DFT results

formula  functional  remark  ΔE_diss(0 K) [eV]
gas-phase dissociation Sc(NH2)(OiPr)2⁻ → Sc(OiPr)2⁻ + NH2  ωB97M-V//ωB97X-D3(BJ)  not checked against measurements  3.71
gas-phase dissociation Ti(NMe2)3(SMe)⁺ → Ti(NMe2)3 + SMe⁺ (rearranged)  ωB97M-V//ωB97X-D3(BJ)  not checked against measurements  3.92